Calculated properties

compound	space group	method	remark	result
Ag3 K7 O8	P1, #1	HSE06	-	calculated smallest direct band-gap energy E_g,dir 2.73 eV; calculated E_g (with SOC) 2.71 eV
AgPO3 (silver metaphosphate)	P21/c, #14	r2SCAN shifted to the HSE06 gap	-	n(0) 1.73; clamped-ion dielectric permittivity ε(∞) 2.99; n at 589 nm 1.75; long-wavelength birefringence 0.026; birefringence Δn at 589 nm 0.028; reciprocal dispersive power 54
Zr2Ti3Nb2	C2/m	r2SCAN	-	shortest Ti–Nb bond length 2.72 Å; NN Ti–Ti separation 2.79 Å; shortest Zr–Nb bond length 2.86 Å
KSbI4	C2/m	r2SCAN+rVV10 shifted to the HSE06 gap	-	n(0) 2.44; clamped-ion dielectric permittivity ε(∞) 5.98; n at 589 nm 2.80; long-wavelength birefringence 0.118; birefringence Δn at 589 nm 0.154; optical absorption edge at 1 μm⁻¹ (direct transitions only) 2.31 eV
Na2 Pb3 Pu1 S6	C2/m, #12	r2SCAN+rVV10	-	m_e* (14° from [101]) 6.4 m_0; electron m* (∥ b) 16 m_0; m_e* (14° from [10−1]) 30 m_0
C1 O7 Si1 Y2	P-1, #2	r2SCAN	-	compression modulus 138 GPa
Rh1 Y3 Zn8	R3m, #160	r2SCAN	-	average partial charge on yttrium by Bader partitioning 1.53 e; average partial charge on rhodium by Bader partitioning -0.88 e; average partial charge on zinc by Bader partitioning -0.46 e
Pd12 Si7 Sr2	P-6, #174	r2SCAN	-	n(Pd 4d) per atom summed over filled states 9.3; E_F-referenced center of mass of the occupied Pd 4d partial DOS -3.75 eV; n(Si 3p) per atom summed over filled states 2.9; E_F-referenced center of mass of the occupied Si 3p partial DOS -3.82 eV
C22H12N4	P-1, #2	r2SCAN+rVV10 shifted to the HSE06 gap	-	optical absorption edge at 10 μm⁻¹ (direct transitions only) 1.99 eV; limiting efficiency of a 0.5-micrometre-thick solar cell based on the direct absorption spectrum 15.5 %
Ga3 Pd1 Sr1	Cmcm, #63	r2SCAN	metallic, and in good metals electrons carry most of the heat	carrier thermal conductivity at 300 K according to the Wiedemann–Franz law 33 W m⁻¹ K⁻¹; ratio of bulk modulus to shear modulus 1.82; longitudinal sound velocity 4.42 km/s; v_t 2.49 km/s; mean sound velocity v_m 2.77 km/s; Debye temperature 303 K; κ_L,min 0.71 W m⁻¹ K⁻¹
Ga3 P1 Se3	Pmn21, #31	r2SCAN	-	ratio of bulk modulus to shear modulus 1.58; longitudinal sound velocity 4.18 km/s; v_t 2.45 km/s; mean sound velocity v_m 2.72 km/s; Debye temperature 282 K; κ_L,min 0.61 W m⁻¹ K⁻¹
Cl14 Cs1 Hf1	P1, #1	r2SCAN+rVV10	-	average partial charge on cesium by Bader partitioning 0.89 e; average partial charge on hafnium by Bader partitioning 2.48 e; average partial charge on chlorine by Bader partitioning -0.24 e